Relaxed structures from a DFT study of a Si dangling bond (backed by two O and one Si) near the interface of SiO2 on Si(001) (model 2)

They can include metastable forms and reference structures, such as a clean host or a free molecule. Learned potentials proposed many of the starting structures, and made any amorphous part.

A reaction's end (H8O84SSi167), relaxed in r2SCAN:
260
Lattice="12.1738 0 0 0 12.1738 0 0.0833 -0.0539 29.9199" pbc="T T T"
H 12.125 8.185 0.057
Si 9.068 6.952 0.204
Si 7.022 10.751 0.552
Si 4.106 5.251 0.663
O 7.852 7.94 0.657
Si 0.931 0.408 0.818
O 8.602 5.58 0.927
H 3.521 1.236 1.129
Si 10.056 3.008 1.09
O 3.864 6.803 1.05
Si 11.164 7.756 1.089
O 2.043 11.423 1.14
Si 4.906 1.766 1.228
Si 0.02 4.093 1.22
Si 10.907 11.643 1.261
Si 7.315 8.84 1.94
O 2.987 9.101 1.882
Si 6.144 0.059 2.218
Si 8.733 4.593 2.229
Si 1.132 2.334 2.297
Si 4.735 3.767 2.371
Si 3.54 7.65 2.409
Si 9.919 1.151 2.482
Si 12.054 6.067 2.459
Si 10.993 9.653 2.465
Si 2.512 10.565 2.452
Si 6.739 4.274 3.533
Si 5.587 7.998 3.503
Si 7.929 0.662 3.637
Si 9.031 9.186 3.619
Si 4.351 11.497 3.615
Si 2.955 3.007 3.679
Si 1.796 6.675 3.699
Si 10.273 5.458 3.818
Si 0.636 10.222 3.825
Si 11.646 1.811 3.874
Si 6.13 6.126 4.895
Si 3.678 1.165 4.973
Si 7.309 2.479 4.989
Si 2.391 4.839 5.049
Si 9.639 7.349 5.042
Si 4.939 9.713 5.013
Si 8.492 10.992 5.015
Si 0.049 12.105 5.126
Si 10.973 3.656 5.155
Si 1.223 8.428 5.164
Si 5.488 1.829 6.347
Si 4.292 5.478 6.305
Si 1.895 0.562 6.415
Si 9.114 3.034 6.423
Si 7.858 6.702 6.402
Si 11.503 7.886 6.429
Si 3.105 9.091 6.399
Si 6.705 10.358 6.401
Si 10.336 11.537 6.4
Si 0.618 4.27 6.483
Si 6.098 0.011 7.734
Si 4.885 3.658 7.713
Si 3.683 7.27 7.742
Si 9.741 1.192 7.757
Si 1.253 2.397 7.767
Si 8.504 4.872 7.761
Si 12.145 6.088 7.814
Si 7.282 8.53 7.765
Si 10.94 9.726 7.777
Si 2.486 10.919 7.77
Si 7.924 0.582 9.107
Si 11.587 1.776 9.113
Si 3.071 3.036 9.111
Si 6.692 4.247 9.121
Si 1.836 6.712 9.117
Si 5.468 7.915 9.128
Si 9.112 9.118 9.121
Si 0.624 10.331 9.109
Si 4.296 11.57 9.116
Si 10.322 5.459 9.151
Si 3.673 1.202 10.488
Si 7.293 2.387 10.461
Si 10.949 3.596 10.459
Si 2.446 4.871 10.452
Si 6.105 6.097 10.47
Si 9.731 7.315 10.486
Si 1.23 8.534 10.501
Si 4.875 9.756 10.486
Si 8.531 10.944 10.486
Si 12.2 12.132 10.505
Si 9.123 2.956 11.808
Si 0.606 4.245 11.783
Si 4.281 5.478 11.808
Si 7.916 6.728 11.847
Si 11.55 7.937 11.848
Si 6.702 10.366 11.838
Si 1.864 0.564 11.868
Si 5.49 1.788 11.863
Si 3.049 9.184 11.859
Si 10.369 11.501 11.866
Si 1.255 2.437 13.135
Si 8.506 4.821 13.085
Si 12.13 6.067 13.121
Si 3.699 7.332 13.128
Si 9.718 1.132 13.206
Si 4.909 3.654 13.17
Si 7.359 8.599 13.214
Si 10.986 9.719 13.318
Si 2.436 10.943 13.341
Si 6.042 12.124 13.26
Si 11.605 1.79 14.447
Si 1.814 6.732 14.362
Si 3.088 3.033 14.495
Si 6.747 4.262 14.521
Si 10.277 5.424 14.454
Si 5.525 7.954 14.502
Si 7.879 0.514 14.595
Si 9.142 9.164 14.701
Si 4.273 11.497 14.742
Si 0.605 10.344 14.758
Si 2.548 4.979 15.681
Si 7.406 2.441 15.846
Si 10.977 3.599 15.768
Si 6.361 6.198 15.806
Si 9.41 7.108 15.861
Si 12.153 0.139 16.015
Si 3.673 1.276 15.956
Si 1.176 8.343 15.952
Si 4.867 9.565 16.104
Si 8.493 10.982 16.157
O 7.877 6.646 16.426
Si 0.614 4.484 16.941
Si 4.23 6.026 17.019
Si 11.504 7.288 17.1
Si 5.574 1.975 17.19
Si 9.359 2.605 17.179
Si 10.106 0.277 17.253
Si 1.8 0.903 17.337
Si 3.222 8.22 17.28
Si 6.753 9.939 17.535
O 12.129 5.855 17.594
O 5.315 3.315 18.077
O 6.042 0.83 18.238
H 2.166 11.95 18.233
Si 1.457 2.992 18.496
O 11.375 8.128 18.477
O 9.149 3.384 18.636
Si 4.266 4.389 18.684
O 3.022 8.537 18.887
O 2.887 3.597 19.022
Si 6.032 11.592 19.013
O 9.901 10.174 19.179
O 8.879 7.836 19.346
Si 7.317 8.361 19.326
Si 10.495 11.661 19.415
O 6.309 7.079 19.504
Si 10.273 8.65 19.514
O 4.541 11.382 19.626
O 0.467 2.912 19.778
O 12.066 11.677 19.871
O 4.868 4.926 20.084
Si 8.909 3.207 20.232
O 7.076 11.683 20.257
O 7.9 1.97 20.468
Si 2.97 8.333 20.495
H 7.094 9.2 20.521
Si 5.398 6.343 20.646
O 9.655 0.064 20.681
O 2.335 0.029 20.811
O 1.482 7.894 20.945
O 11.036 8.674 20.931
Si 8.12 0.469 21.021
O 10.313 2.885 20.96
O 8.236 4.486 20.972
O 4.111 7.278 20.98
Si 3.666 11.279 20.977
Si 11.9 2.749 21.195
O 3.261 9.741 21.217
Si 0.759 12.103 21.187
Si 12.228 7.903 21.707
O 0.171 1.311 21.778
O 11.734 6.37 21.783
O 6.28 5.943 21.953
O 4.563 11.734 22.237
O 0.145 3.853 22.279
Si 7.321 4.739 22.297
O 0.66 10.982 22.321
H 7.919 0.365 22.469
H 8.869 9.309 22.627
O 6.57 3.354 22.712
S 8.794 7.984 22.816
Si 12.006 5.285 22.935
O 0.127 8.624 23.167
H 7.579 8.077 23.373
O 8.2 5.146 23.603
Si 12.22 10.193 23.571
O 1.132 5.793 23.729
Si 4.58 0.011 23.784
O 4.934 1.579 23.796
O 10.706 10.741 23.8
O 10.787 5.279 23.976
Si 6.109 2.631 24.09
O 3.122 11.889 24.419
Si 9.417 4.768 24.612
O 5.693 11.409 24.649
O 7.332 1.844 24.823
O 9.566 3.158 24.75
O 8.187 10.66 24.794
O 0.952 10.464 24.894
O 3.235 5.204 25.001
O 5.587 6.386 24.969
O 6.287 8.9 24.996
Si 9.721 11.089 25.041
O 5.519 3.772 25.06
O 9.669 0.53 25.247
Si 1.651 5.4 25.191
Si 8.831 1.905 25.449
Si 6.711 10.413 25.383
Si 4.743 5.105 25.49
Si 2.376 10.958 25.502
O 0.971 3.976 25.611
Si 6.029 7.612 25.924
O 3.309 9.695 25.901
O 9.2 5.459 26.065
O 1.299 6.617 26.207
O 10.293 10.167 26.234
O 2.914 2.449 26.548
O 7.376 7.251 26.736
O 0.45 1.549 26.815
Si 1.378 2.904 26.765
O 2.144 11.745 26.892
O 8.744 2.221 27.029
O 4.85 7.908 26.986
O 6.663 10.552 27.011
O 4.728 5.153 27.108
H 3.623 2.645 27.17
Si 8.281 6.024 27.271
Si 3.717 9 27.317
O 12.01 8.492 27.498
Si 1.087 7.426 27.597
Si 11.121 9.864 27.577
Si 0.895 0.225 27.673
O 7.305 4.814 27.756
O 11.997 11.203 27.853
O 2.41 8.301 27.957
O 5.435 2.916 28.078
O 1.148 3.682 28.146
Si 5.771 4.509 28.147
O 5.485 0.3 28.282
O 4.4 10.066 28.342
Si 5.817 10.876 28.385
O 9.276 0.146 28.499
Si 8.866 1.714 28.542
O 9.158 6.587 28.517
O 0.908 6.269 28.735
O 9.999 9.779 28.77
Si 5.856 1.68 29.053
O 1.265 0.741 29.167
O 7.451 1.813 29.313
Si 1.308 4.779 29.3
O 9.872 2.644 29.399
O 5.489 5.128 29.604
Si 9.387 11.089 29.589
O 2.88 4.721 29.752

A reaction's end (H8O84SSi167), relaxed in r2SCAN:
260
Lattice="12.1738 0 0 0 12.1738 0 0.0833 -0.0539 29.9199" pbc="T T T"
H 12.111 8.19 0.061
Si 9.059 6.95 0.209
Si 7.022 10.746 0.549
Si 4.096 5.243 0.659
O 7.841 7.932 0.661
Si 0.923 0.411 0.821
O 8.595 5.575 0.927
H 3.517 1.227 1.114
Si 10.055 3.008 1.097
O 3.846 6.793 1.051
Si 11.154 7.756 1.093
O 2.033 11.421 1.137
Si 4.901 1.757 1.217
Si 0.017 4.095 1.224
Si 10.9 11.644 1.262
Si 7.306 8.838 1.942
O 2.974 9.096 1.879
Si 6.137 0.052 2.215
Si 8.724 4.59 2.231
Si 1.124 2.333 2.303
Si 4.727 3.756 2.365
Si 3.527 7.645 2.408
Si 2.502 10.561 2.448
Si 9.911 1.149 2.486
Si 12.045 6.067 2.464
Si 10.981 9.654 2.467
Si 6.728 4.267 3.531
Si 5.575 7.993 3.501
Si 7.919 0.658 3.637
Si 9.021 9.182 3.621
Si 4.341 11.491 3.612
Si 2.95 3.002 3.68
Si 1.786 6.672 3.702
Si 10.263 5.455 3.82
Si 0.627 10.218 3.825
Si 11.637 1.808 3.879
Si 6.115 6.119 4.892
Si 3.667 1.158 4.974
Si 7.296 2.473 4.99
Si 9.626 7.343 5.043
Si 4.926 9.707 5.011
Si 8.48 10.987 5.016
Si 2.38 4.833 5.05
Si 0.04 12.1 5.128
Si 10.96 3.651 5.159
Si 1.211 8.424 5.165
Si 5.476 1.821 6.35
Si 4.279 5.472 6.308
Si 1.885 0.555 6.418
Si 9.1 3.027 6.425
Si 7.842 6.694 6.399
Si 11.49 7.878 6.429
Si 3.093 9.085 6.4
Si 6.692 10.351 6.401
Si 10.326 11.53 6.399
Si 0.606 4.263 6.485
Si 6.085 0.001 7.736
Si 4.869 3.65 7.716
Si 3.667 7.264 7.745
Si 9.729 1.183 7.756
Si 1.239 2.39 7.77
Si 8.485 4.866 7.762
Si 12.129 6.081 7.816
Si 7.264 8.52 7.763
Si 10.926 9.717 7.776
Si 2.474 10.909 7.772
Si 7.913 0.571 9.106
Si 11.572 1.765 9.115
Si 3.056 3.027 9.115
Si 6.675 4.24 9.125
Si 1.819 6.706 9.12
Si 5.453 7.907 9.132
Si 9.095 9.105 9.116
Si 0.611 10.319 9.108
Si 4.285 11.556 9.12
Si 10.304 5.451 9.151
Si 3.658 1.187 10.487
Si 7.283 2.377 10.459
Si 10.929 3.587 10.458
Si 2.43 4.865 10.454
Si 6.086 6.091 10.477
Si 9.712 7.307 10.487
Si 1.211 8.525 10.507
Si 4.86 9.743 10.496
Si 8.512 10.927 10.482
Si 12.181 12.116 10.504
Si 9.107 2.948 11.815
Si 0.585 4.24 11.778
Si 4.258 5.476 11.817
Si 6.69 10.353 11.846
Si 1.848 0.543 11.864
Si 5.481 1.774 11.854
Si 7.899 6.721 11.852
Si 11.528 7.928 11.853
Si 3.031 9.171 11.87
Si 10.348 11.476 11.859
Si 1.235 2.423 13.111
Si 8.497 4.819 13.092
Si 12.111 6.059 13.124
Si 9.695 1.103 13.193
Si 4.904 3.641 13.154
Si 3.669 7.323 13.154
Si 7.341 8.586 13.229
Si 10.956 9.703 13.33
Si 6.021 12.113 13.261
Si 2.41 10.926 13.352
Si 11.591 1.747 14.412
Si 1.777 6.721 14.39
Si 3.075 3.015 14.455
Si 6.729 4.265 14.516
Si 10.269 5.419 14.468
Si 5.504 7.956 14.519
Si 7.857 0.504 14.598
Si 9.118 9.145 14.73
Si 4.25 11.492 14.745
Si 0.576 10.316 14.772
Si 10.971 3.551 15.721
Si 2.552 4.943 15.656
Si 7.401 2.447 15.834
Si 6.339 6.195 15.815
Si 3.642 1.281 15.935
Si 9.395 7.091 15.906
Si 12.13 0.119 16.006
Si 1.115 8.319 15.998
Si 4.815 9.56 16.123
Si 8.436 10.966 16.175
O 7.853 6.634 16.448
Si 0.641 4.354 16.888
Si 4.199 6.03 17.005
Si 5.543 2.018 17.143
Si 10.071 0.291 17.227
Si 9.357 2.617 17.163
Si 11.493 7.172 17.171
Si 1.794 0.844 17.342
Si 3.172 8.209 17.284
O 12.146 5.719 17.502
Si 6.645 9.97 17.614
O 5.346 3.376 18.021
O 5.949 0.87 18.204
H 2.188 11.857 18.183
Si 1.487 2.922 18.507
O 9.215 3.432 18.611
Si 4.266 4.401 18.66
O 11.409 7.713 18.695
H 8.494 10.549 18.778
O 2.978 8.518 18.894
O 10.593 10.117 18.927
O 2.924 3.547 18.983
Si 5.934 11.681 19.047
O 8.904 8.06 19.331
Si 10.621 11.684 19.341
Si 7.294 8.386 19.412
O 6.326 7.061 19.472
Si 10.413 8.64 19.524
H 8.262 10.582 19.481
O 4.442 11.425 19.626
O 0.566 2.89 19.841
O 12.13 11.99 19.87
O 4.847 4.94 20.068
Si 8.991 3.24 20.21
O 6.883 11.903 20.341
O 8.025 1.978 20.424
Si 2.944 8.33 20.503
Si 5.405 6.344 20.634
O 9.596 12.028 20.567
O 2.359 0.115 20.928
O 10.387 2.895 20.941
Si 8.148 0.477 21
O 8.302 4.505 20.961
O 4.125 7.301 20.968
O 1.461 7.898 20.982
O 10.986 8.713 21.025
Si 3.638 11.296 21.016
Si 11.962 2.789 21.242
O 3.223 9.752 21.209
Si 0.775 0.041 21.253
S 7.273 9.118 21.442
H 5.963 9.402 21.545
O 11.687 6.418 21.842
Si 12.209 7.939 21.759
O 0.211 1.389 21.934
O 6.298 5.92 21.923
O 0.173 3.926 22.295
Si 7.376 4.758 22.285
O 0.603 10.988 22.261
O 4.586 11.656 22.267
H 8.056 0.414 22.46
O 6.662 3.359 22.718
Si 12.017 5.336 22.977
O 0.147 8.657 23.216
O 8.261 5.216 23.569
Si 12.217 10.238 23.564
O 4.988 1.572 23.727
O 1.153 5.853 23.745
Si 4.615 0.01 23.79
O 10.702 10.761 23.791
O 10.825 5.302 24.048
Si 6.144 2.63 24.071
O 3.152 11.944 24.439
Si 9.426 4.79 24.618
O 9.55 3.176 24.735
O 5.712 11.415 24.676
O 7.338 1.838 24.843
O 8.207 10.653 24.785
O 5.614 6.367 24.945
O 0.959 10.558 24.867
O 5.516 3.758 25.031
O 3.249 5.215 24.994
O 6.32 8.892 24.963
Si 9.728 11.102 25.036
Si 1.67 5.419 25.197
O 9.679 0.542 25.254
Si 6.736 10.397 25.374
Si 8.841 1.916 25.453
Si 4.759 5.098 25.473
Si 2.385 11.007 25.502
O 0.984 3.99 25.594
Si 6.039 7.608 25.886
O 3.29 9.72 25.887
O 9.186 5.465 26.072
O 1.317 6.62 26.229
O 10.312 10.175 26.224
O 2.914 2.478 26.561
O 7.362 7.249 26.742
O 0.45 1.568 26.814
Si 1.374 2.925 26.761
O 4.834 7.91 26.921
O 2.154 11.775 26.902
O 8.77 2.241 27.032
O 6.694 10.526 27.006
O 4.745 5.149 27.091
H 3.617 2.654 27.196
Si 8.269 6.027 27.28
Si 3.721 9.009 27.288
O 12.022 8.507 27.5
Si 1.099 7.44 27.61
Si 11.129 9.877 27.574
Si 0.894 0.246 27.676
O 7.309 4.809 27.77
O 12.002 11.219 27.85
O 2.424 8.317 27.956
O 5.431 2.913 28.076
O 1.118 3.712 28.133
Si 5.77 4.506 28.145
O 5.515 0.293 28.265
O 4.419 10.062 28.315
Si 5.839 10.866 28.369
O 9.271 0.152 28.497
Si 8.873 1.723 28.542
O 9.151 6.594 28.521
O 0.918 6.291 28.757
O 10.003 9.789 28.762
Si 5.863 1.675 29.043
O 1.255 0.76 29.173
O 7.455 1.829 29.308
Si 1.3 4.789 29.302
O 9.881 2.644 29.406
O 5.477 5.128 29.599
Si 9.386 11.093 29.585
O 2.874 4.707 29.744

A reaction's end (H8O84SSi167), relaxed in HSE06:
260
Lattice="12.1738 0 0 0 12.1738 0 0.0833 -0.0539 29.9199" pbc="T T T"
H 12.101 8.162 0.074
Si 9.047 6.941 0.229
Si 7.026 10.748 0.571
Si 4.106 5.255 0.684
O 7.837 7.929 0.688
Si 0.93 0.403 0.841
O 8.592 5.574 0.96
Si 10.047 3.007 1.112
O 3.894 6.805 1.085
Si 11.145 7.746 1.111
H 3.521 1.231 1.181
Si 0.008 4.091 1.239
O 2.045 11.428 1.17
Si 4.908 1.759 1.26
Si 10.91 11.637 1.289
O 2.989 9.101 1.906
Si 7.312 8.841 1.963
Si 6.152 0.053 2.239
Si 1.128 2.335 2.309
Si 8.733 4.59 2.259
Si 4.74 3.766 2.387
Si 3.546 7.654 2.432
Si 9.921 1.147 2.502
Si 12.046 6.064 2.48
Si 10.992 9.646 2.486
Si 2.515 10.562 2.472
Si 5.589 8.005 3.526
Si 6.739 4.271 3.554
Si 9.03 9.186 3.636
Si 4.356 11.495 3.629
Si 7.932 0.66 3.655
Si 2.955 3.006 3.686
Si 1.794 6.674 3.709
Si 10.273 5.457 3.84
Si 0.637 10.217 3.84
Si 11.648 1.813 3.887
Si 6.133 6.127 4.907
Si 3.68 1.165 4.979
Si 7.31 2.477 5.003
Si 4.942 9.716 5.03
Si 8.494 10.992 5.029
Si 2.392 4.838 5.055
Si 9.639 7.35 5.055
Si 0.05 12.104 5.133
Si 10.975 3.654 5.168
Si 1.225 8.425 5.176
Si 4.293 5.477 6.309
Si 1.897 0.562 6.416
Si 5.488 1.828 6.353
Si 9.115 3.032 6.431
Si 7.859 6.702 6.411
Si 11.503 7.884 6.436
Si 3.106 9.091 6.407
Si 6.708 10.359 6.412
Si 10.339 11.536 6.406
Si 0.621 4.27 6.49
Si 6.099 0.012 7.738
Si 4.886 3.658 7.714
Si 3.684 7.268 7.744
Si 9.744 1.19 7.76
Si 1.256 2.396 7.767
Si 8.505 4.871 7.765
Si 12.146 6.088 7.817
Si 7.283 8.529 7.769
Si 10.942 9.726 7.78
Si 2.487 10.919 7.77
Si 7.926 0.581 9.104
Si 11.591 1.775 9.11
Si 3.073 3.035 9.108
Si 6.693 4.246 9.119
Si 1.838 6.712 9.115
Si 5.469 7.914 9.127
Si 9.114 9.117 9.12
Si 0.627 10.33 9.107
Si 4.296 11.57 9.113
Si 10.324 5.458 9.15
Si 2.449 4.871 10.444
Si 3.675 1.201 10.482
Si 7.295 2.385 10.454
Si 10.951 3.595 10.451
Si 6.107 6.096 10.464
Si 9.733 7.314 10.481
Si 1.232 8.533 10.495
Si 4.876 9.756 10.479
Si 8.534 10.944 10.48
Si 0.028 12.131 10.498
Si 9.126 2.953 11.795
Si 0.609 4.246 11.77
Si 4.282 5.478 11.798
Si 7.917 6.727 11.838
Si 11.552 7.937 11.838
Si 3.051 9.186 11.849
Si 6.702 10.367 11.825
Si 1.866 0.563 11.858
Si 5.493 1.786 11.853
Si 10.372 11.499 11.855
Si 1.256 2.438 13.117
Si 8.508 4.816 13.066
Si 12.132 6.066 13.106
Si 3.7 7.333 13.114
Si 9.72 1.13 13.19
Si 4.913 3.654 13.153
Si 7.36 8.602 13.197
Si 6.042 12.122 13.247
Si 10.991 9.72 13.305
Si 2.438 10.943 13.328
Si 1.814 6.735 14.343
Si 11.607 1.789 14.424
Si 10.279 5.415 14.431
Si 3.091 3.033 14.47
Si 6.752 4.257 14.502
Si 5.527 7.958 14.482
Si 7.884 0.51 14.574
Si 9.143 9.167 14.677
Si 0.611 10.344 14.744
Si 4.272 11.496 14.727
Si 10.978 3.593 15.748
Si 2.554 4.981 15.651
Si 7.409 2.432 15.825
Si 6.369 6.2 15.774
Si 9.411 7.106 15.823
Si 3.672 1.28 15.932
Si 1.175 8.341 15.935
Si 12.162 0.144 15.99
Si 4.867 9.564 16.085
Si 8.499 10.983 16.134
O 7.882 6.648 16.391
Si 0.621 4.484 16.905
Si 4.24 6.031 16.979
Si 11.497 7.28 17.069
Si 10.117 0.276 17.22
Si 5.572 1.977 17.166
Si 9.36 2.595 17.155
Si 1.801 0.922 17.317
Si 3.223 8.212 17.256
O 12.124 5.848 17.546
Si 6.753 9.957 17.508
O 5.327 3.332 18.028
O 6.016 0.84 18.226
H 2.17 11.978 18.22
Si 1.471 3.015 18.473
O 11.351 8.088 18.458
O 9.136 3.353 18.618
Si 4.285 4.402 18.645
O 3.014 8.495 18.866
O 2.907 3.613 18.979
Si 6.034 11.603 18.998
O 9.965 10.181 19.125
Si 7.303 8.397 19.311
O 8.866 7.88 19.378
Si 10.527 11.672 19.383
O 6.314 7.099 19.483
Si 10.284 8.66 19.497
O 4.559 11.377 19.635
O 0.503 2.967 19.77
O 12.091 11.715 19.85
O 4.888 4.935 20.045
Si 8.924 3.19 20.218
O 7.097 11.689 20.22
O 7.924 1.96 20.493
Si 2.974 8.312 20.475
H 7.045 9.235 20.495
O 9.674 0.059 20.64
Si 5.413 6.346 20.617
O 2.354 0.022 20.809
O 10.343 2.889 20.918
O 1.493 7.868 20.943
O 11.054 8.667 20.906
Si 8.145 0.446 21.008
O 8.257 4.469 20.965
O 4.124 7.269 20.964
Si 3.675 11.262 20.976
Si 11.925 2.78 21.174
O 3.256 9.725 21.182
Si 0.776 12.127 21.174
Si 0.066 7.915 21.703
O 0.213 1.348 21.751
O 11.716 6.395 21.817
O 6.313 5.941 21.913
H 9.033 7.273 22.117
O 0.13 3.879 22.275
Si 7.326 4.718 22.281
O 0.642 11.023 22.315
O 4.557 11.688 22.253
H 7.951 0.313 22.453
O 6.553 3.352 22.694
S 8.702 8.339 22.853
Si 11.993 5.297 22.955
O 0.137 8.659 23.146
H 7.515 7.821 23.183
O 8.204 5.117 23.586
Si 12.224 10.222 23.566
Si 4.594 -0.008 23.789
O 4.952 1.557 23.771
O 1.116 5.793 23.754
O 10.719 10.763 23.826
O 10.772 5.286 23.991
Si 6.1 2.632 24.075
O 3.144 11.894 24.445
Si 9.403 4.771 24.624
O 5.709 11.4 24.656
O 7.331 1.877 24.822
O 9.569 3.168 24.79
O 8.193 10.65 24.835
O 0.971 10.478 24.878
O 5.48 3.768 25.026
O 3.218 5.225 25.022
O 5.579 6.382 24.978
O 6.292 8.893 25.025
Si 9.723 11.095 25.055
Si 1.636 5.408 25.216
O 9.651 0.536 25.25
Si 6.713 10.405 25.406
Si 8.822 1.911 25.465
Si 4.73 5.102 25.488
Si 2.378 10.97 25.514
O 0.961 3.987 25.645
Si 6.014 7.604 25.94
O 3.296 9.706 25.933
O 9.165 5.472 26.068
O 1.276 6.626 26.224
O 10.304 10.184 26.252
O 2.9 2.453 26.55
Si 1.372 2.91 26.79
O 7.344 7.236 26.773
O 0.439 1.563 26.856
O 2.128 11.762 26.895
O 8.728 2.202 27.048
O 4.822 7.896 26.985
O 6.647 10.556 27.031
O 4.731 5.13 27.104
H 3.609 2.618 27.177
Si 8.258 6.015 27.292
Si 3.706 8.995 27.335
O 12.004 8.502 27.522
Si 1.073 7.43 27.615
Si 11.119 9.875 27.597
Si 0.889 0.231 27.696
O 7.294 4.795 27.772
O 11.998 11.207 27.878
O 2.4 8.297 27.972
O 5.416 2.901 28.103
O 1.171 3.687 28.175
Si 5.759 4.492 28.155
O 5.457 0.284 28.32
O 4.403 10.04 28.369
Si 5.808 10.866 28.408
O 9.282 0.154 28.54
O 9.131 6.572 28.543
Si 8.851 1.712 28.565
O 0.894 6.271 28.749
O 9.999 9.789 28.787
Si 5.838 1.666 29.075
O 1.264 0.732 29.192
O 7.431 1.793 29.323
Si 1.298 4.789 29.324
O 9.839 2.654 29.426
O 5.467 5.119 29.604
Si 9.39 11.091 29.616
O 2.856 4.747 29.807
